First-principles data

Mg2FeGa3 in P63/mmc, (10-10) surface, 4.5 Å film by DFT (LDA) => density of states N(E) averaged over approximately EF ± 0.2 eV 0.667 states/eV per atom, maximum local spin moment 1.884 Bohr magnetons
NpAsS in P4/nmm, No. 129 by DFT-HSE06 => density of states N(E) averaged over approximately EF ± 0.4 eV 0.256 states/eV per atom, spin polarisation in the vicinity of the Fermi level 54.49 %, maximum local spin moment 3.519 Bohr magnetons
Mg₃BN₃ in P6₃/mmc, No. 194, chromium dopant on a boron site, 1 in 8 by PBEsol+SOC (remark: doubtful: the moment doesn't fit the electron count, so bands are partly filled on this k-mesh) => total spin moment per cell 2.871 Bohr magnetons, maximum local spin moment 2.645 Bohr magnetons, maximum absolute local orbital moment 0.005 Bohr magnetons
NaAg2BiBr6 in R3, neutral O interstitial, 30-atom cell, from the pure elements by DFT-r2SCAN => defect formation enthalpy ΔHf 0.61 eV
Ta4C2SbAs in P-6m2, (11-20) surface, 5.0 Å film by DFT-PBEsol => workfunction 4.31 eV
RbKSe₅ (rubidium potassium selenide) in Cm, No. 8, (010) surface plane, 16.8 Å film by r²SCAN+D3(BJ) => ionisation energy 4.55 eV
HfSn₃O₈ (hafnium tin oxide) in Immm, No. 71, neutral missing tin atom (site 2 of 2), 24-atom cell by DFT-HSE06 (remark: doubtful) => calculated maximum bandgap in the neighbourhood of the Fermi energy 1.426 eV
SrScAs (strontium scandium arsenide) in P4/nmm, No. 129, (100) surface plane, 10.6 Å film by DFT-HSE06 => density of states N(E) averaged over approximately EF ± 0.2 eV 0.544 states/eV per atom
AlBNP in P3m1, No. 156 by GW (G0W0 from PBEsol) => calculated electronic band gap 2.19 eV
Mg2Cd2Hg4Te3Se5 in I4mm by LAK (remark: doubtful: it includes the strain energy of another functional's geometry) => E_mix (ref. MgCdHg₂Te₄ and MgCdHg₂Se₄, both P4mm) 45.85 meV/atom
MnAl₃ intermetallic in I4/mmm, No. 139, zinc dopant on an aluminum site (site 1 of 2), 1 in 27 by PET-OMat-S (machine-learned potential) => ΔE_sub 0.11 eV
MgTiCuIn in P4mm, (110) surface, 4.3 Å film by DFT-r2SCAN => density of states N(E) averaged over approximately EF ± 0.2 eV 0.856 states/eV per atom
CaCuAs (calcium copper arsenide) in P6₃/mmc, No. 194, tellurium dopant on an arsenic site, 1 in 8 by mBEEF (remark: doubtful: it includes the strain energy of another functional's geometry) => ΔE_sub 0.77 eV
HfZr₂SSe₅ in P3m1, No. 156, arsenic dopant on a selenium site (site 3 of 5), 1 in 20 by rev-vdW-DF2 (remark: doubtful) => ΔE_sub 1.94 eV
FeCl₃ (iron chloride) in P1, No. 1, zinc dopant on an iron site (site 1 of 2), 1 in 8 by SevenNet-l3i5+D3(BJ) (machine-learned potential) (remark: doubtful: it relaxed to a cell whose proportions differ from the given one's by over 8%) => ΔE_sub -0.11 eV
Ga7N2P4As in Cm, Si substituting for P (site 1 of 4), 1 in 12 by DFT-r2SCAN => a 6.399 Å, b-axis length 3.697 Å, unit-cell edge length c 21.43 Å, ⟨dNN⟩ (dopant site, 4-fold coordination) 2.330 Å, relative change in volume per atom 0.231 %